crystal & symmetry & system & theory & work function φ [eV] \\
\hline
(100)-oriented KAu$_3$Sn$_3$ surface & Pmmn & 7.0-Å-thick slab & HSE12s & 3.6 \\